Computed values

amorphous Si3N4 with 4.3×10¹⁴ cm⁻² NH2 and 4.3×10¹⁴ cm⁻² NH, ethanethiol adsorbed, cell footprint 1.16 nm², gas pressure set to 10 Pa by transition-state theory on rev-vdW-DF2//r²SCAN+rVV10 (remark: not checked against measurements; one patch of a glass that a learned potential made; the slab has a lower form) -> log10 of the equilibrium fractional coverage by the intact molecule at 250 °C, ignoring reactions -7.0
carbon-doped oxide (SiCOH) with one CH3 per Si (amorphous Si22C22O33H66 model), one triplet O2 molecule, at the TS, bottleneck of one cell, d(center–nearest atom) = 1.68 Å in the unperturbed host, guest–host d_min = 2.18 Å for O···H by r²SCAN+rVV10 (remark: the glass is a bond-switching model; the search can miss sites where the gas takes an electron or reacts; what the saddle joins is unconfirmed; the barrier is only a lower bound for its path; a lower path may be missing; the top is approximate, as no saddle converged) -> sum of the net Bader charges of the molecule's atoms -0.04 e, fraction of the free-molecule spin retained on the molecule 0.98, separation of the bonded atoms in the molecule 1.224 Å, largest shift in position of a host atom 1.53 Å, host strain energy 0.28 eV
AlN (wurtzite), In content 4.17% and Gd content 4.17% of cation sites, 0 GPa, Al44In2Gd2N48 quasirandom supercell, single configuration, one polar domain by r²SCAN+rVV10 (remark: not checked against measurements) -> piezoelectric stress constant e33 1.52 C/m², piezoelectric stress constant e31 -0.61 C/m², piezoelectric stress constant e15 -0.35 C/m², substrate-clamped piezoelectric coefficient (e31,f) -1.08 C/m²
unsupported 3-cation-layer Hf0.5Zr0.5O2 (101) slab cleaved from the tetragonal P42/nmc phase, cations ordered in alternating Hf and Zr planes, 4 H2O added to each face of the 45 Å² surface cell, Miller indices for a 3.6 × 3.6 × 5.2 Å cell by HSE06 on r²SCAN+rVV10 geometries (remark: not checked against measurements; it may have no barrier to the lower form; sensitive to the arrangement of H; only metastable; the k-mesh can miss a band edge) -> surface ionization potential on the side where the vacuum level lies higher 6.62 eV, E_vac − E_VBM at the surface with the lower E_vac 6.58 eV, electron affinity referenced to the higher of the slab's two vacuum levels 1.05 eV, EA (lower-vacuum-level face) 1.01 eV, calculated bandgap energy (counting any surface states) 5.57 eV
(101) surface of α-cristobalite SiO2 with a single-silanol density of 4.9 nm⁻², Cl atom (in Cl4Mo; bonded to Mo; accepting 2 H bonds from O; one of 2 alike) of the adsorbed product of the step O-H* + MoCl5 → O-MoCl4* + HCl, θ = 0.61 nm⁻² by HSE06 ΔSCF on r²SCAN+rVV10 geometries (remark: its lab check passed, but had no case like this; the product may have lower forms) -> EB(Cl 2p3/2) (adsorbate-free surface E_vac = 0, calibrated to one experimental line) 204.91 eV
polar orthorhombic (Pca21) HfO2 with Ti on 6.25% of the cation sites, (111) film at +1% biaxial strain, one quasi-random Hf30Ti2O64 cell by r²SCAN+rVV10 (remark: not checked against measurements) -> average clamped static dielectric constant 24.4, film k value (static, out-of-plane, fixed strain) 23.0, average ion-clamped dielectric constant ε∞ 4.85, static dielectric tensor component ε11 at fixed strain, with 1 along the long axis a 20.9, static dielectric tensor component ε22 at constant strain 26.6, static relative permittivity εr along the polar c-axis at constant strain 25.7
decomposition of adsorbed Ta(NH)I2 to adsorbed TaNI2 and adsorbed H on the nitrogen-terminated (10-11) face of ε-TaN by optB88-vdW//rev-vdW-DF2 (remark: this method puts whole depositions too far uphill) -> reaction energy at infinite separation of the adsorbed species -0.67 eV
pristine TiN(100), reaction InMe3 → InMe2* + Me* (InMe3 = trimethylindium), simulation cell cross-section 1.16 nm² by rev-vdW-DF2//r²SCAN+rVV10 (remark: r2SCAN+rVV10 missed its lab check on barriers; a structure isn't fully relaxed) -> barrier height measured from the adsorbed state 0.64 eV, saddle-point energy relative to the isolated reactants -0.50 eV
SiI4 surface species on tetragonal MoSi2(110) with Mo and Si in the outermost layer by optB88-vdW//rev-vdW-DF2 (remark: the same calculation in rev-vdW-DF2 missed its lab check) -> adsorption energy E_ads (negative = bound) -3.24 eV, reaction energy to form it from the gases HI, SiH4 and H2 -5.97 eV
isolated neutral Sr–Sr atom pair, interaction energy as a fraction of the bare internuclear repulsion, lowest state identified by scalar-relativistic r²SCAN (remark: not checked against measurements) -> interatomic screening function at 0.7 Å separation 0.0244, interatomic screening function at 0.8 Å separation 0.0177, interatomic screening function at 0.9 Å separation 0.0132, interatomic screening function at 1 Å separation 0.00995, interatomic screening function at 1.1 Å separation 0.00756, interatomic screening function at 1.2 Å separation 0.00575
the aqueous cleavage of the Ge-Sn bond of GeF3-SnH3 (a cluster model of GeSn) by OH⁻, 3 further explicit waters, etchant at 1 mol/L, associative path by LC-ωPBE-D3(BJ)/SMD//B3LYP-D4 (remark: this method missed its lab check) -> maximum Gibbs energy rise from the reactants or any minimum to a later transition state at 25 °C 118.9 kJ mol⁻¹, log10 of the per-bond transition state theory rate in s⁻¹ at 25 °C in 1 M etchant -8.0
HfO2 film on the Si(001) substrate, O atom (bonded to 3 Hf at 2.08 to 2.13 Å; 6.5 Å into the amorphous HfO2 from the interface) in a stack by HSE06 hybrid DFT (remark: one small model of the interface) -> ground-state intrinsic atomic orbital (IAO) charge on the oxygen atom -0.80 e
Rh(C2H4)2Cp adsorbed on Rh(111) precovered with 1.3 (Cp) per nm², cell cross-section 1.57 nm^2 by rev-vdW-DF2 -> shortest C–Rh bond length between adsorbate and surface 2.23 Å, r_max(Rh–C), adsorbate-internal bonds 2.40 Å, longest C-C bond length in the adsorbate 1.48 Å
amorphous GaZnO_x (Ga/Zn = 2/1), O vacancy holding one H (charge 0; as H on metal; the missing O was bonded to 2 Ga and 1 Zn; nearest metals Zn at 1.6 Å, Ga at 1.9 Å, Ga at 2.2 Å, Zn at 3.3 Å and Zn at 3.6 Å) by HSE06 on r²SCAN geometries (remark: not checked against measurements; a learned potential made the glass; this form is never the stable one in HSE06) -> second-moment width √M2 of the full In, Ga and H ESR hyperfine envelope 57.4 mT, root-mean-square width of the entire electron spin resonance spectrum arising from indium, gallium and hydrogen hyperfine interactions (neglecting the nucleus that broadens it most) 14.5 mT, participation ratio (PR) of the spin density as a fraction of a roughly 170-atom cell 0.042
Ta3N5 (space group Cmcm), C on N's site, on the 4c site with 4 Ta neighbours at a mean 2.14 Å by r2SCAN meta-GGA -> Bader charge of the C atom in charge state +5 0.63 e, Bader charge of the C atom in charge state -1 -1.77 e
surface reaction Al(CH3CH(CH2)CH3)2(ads) + TaBr5(ads) → Al(CH3CH(CH2)CH3)2Br(ads) + TaBr4(ads) on Al-terminated Al3Ta(110) by optB88-vdW//rev-vdW-DF2 (remark: this method puts whole depositions too far uphill) -> reaction energy at infinite separation of the adsorbed species -1.40 eV
aluminum (space group Fm-3m, cubic), Si solute substituting for Al at the 60° dislocation with Burgers vector 1/2⟨110⟩, 1/2⟨110⟩(111) slip system, dislocation line along ⟨110⟩, one defect every 8.5 Å along the dislocation by r²SCAN on PBEsol geometries (remark: this method missed its lab check) -> defect–dislocation binding energy, positive for attraction 0.20 eV
Al substituting for Si in a stack of amorphous SiO2 sandwiched between Ru(0001) electrodes, with 1.1 nm⁻² of excess O, 2.6 Å off the electrode's outermost plane at interface 1, site: 4 O, 10.5×10¹³ per cm² by LAK (remark: one site in one model) -> electron transfer to the electrode from the defect (QTAIM/Bader), number of electrons -0.50, Bader charge on Al 2.60 e
atomistic model 3 of SiO2 on the (001) surface of silicon, O atom (bonded to 2 Si at 1.65 to 1.66 Å with an angle of 156°; 1.9 Å from the defect's centre; at the interface) at a Si vacancy (charge 0; 0.6 Å into the Si from the interface) in a stack by HSE06 ΔSCF (remark: atoms' shifts narrowly missed their lab check; one small model of the interface; includes a wider rearrangement of the stack; atoms move off their sites) -> ΔEB(O 1s) relative to the same atom in the defect-free system 0.13 eV
aqueous species Y(SO4)(H2O)7⁺, square antiprismatic, singlet, ligand bound by 1 sulfuryl O; ligand, in any protonation state: sulfate by B3LYP-D4/C-PCM with no outer waters -> harmonic frequency of the highest-energy normal mode 3838 1/cm
dissociation of adsorbed CH3CH2CHCH into adsorbed CH3CHCHCH and an adsorbed H atom on Si-terminated PtSi(011) (axes b < a < c) by r²SCAN+rVV10//rev-vdW-DF2 (remark: the same calculation in rev-vdW-DF2 missed its lab check) -> Ea from the adsorbed reactant 0.69 eV
Σ93 (825)[11-2] symmetric tilt grain boundary in fcc Cu by LAK + Landauer transport (remark: the same calculation in r2SCAN missed its lab check) -> area-specific resistance 0.130 fΩ m², mean electron reflection probability 13.0 %, ballistic Landauer conductance per unit area 0.9985 ×10¹⁵ S/m²
interstitial O in amorphous Ga-Zn oxide (Ga:Zn = 5:1), at a site where it rests at charge 0 as a peroxide ion, with O bonded to Ga at 1.90 Å, Ga at 2.23 Å, Zn at 2.36 Å, and O bonded to Ga at 1.96 Å, Ga at 2.08 Å, Fermi level at the conduction band minimum, against ½O2 by HSE06 hybrid DFT (remark: a learned potential made the glass; not checked against measurements, and a related check on crystals missed; a single hole may be bound too weakly; one site in one model) -> charged-state formation energy (q = -1) -0.21 eV
cobalt (space group P63/mmc, hexagonal), (1 1 -2 10) free surface, unreconstructed (0001) vicinal by r²SCAN+rVV10 on rescaled PBEsol geometries (remark: not checked against measurements) -> surface formation energy 2.89 J/m^2